At the binary-encounter-Bethe (BEB) theory on G0W0 levels//ωB97X-D3(BJ) level, gaseous SbOF3 (name: trifluorooxoantimony) (remark: not checked against measurements) shows a total electron-impact ionization cross section at 200 eV of 7.29 Å², a total electron-impact ionization cross section at 500 eV of 4.73 Å² and a total electron-impact ionization cross section at 1000 eV of 2.98 Å².